{"formula": "cubic tetrafluorosilane", "sg": "I4̄3m, No. 217", "xc": "r²SCAN+rVV10", "crystal lattice energy [kJ/mol]": 41.6, "crystal lattice energy with the vdW correction omitted [kJ/mol]": 22.0}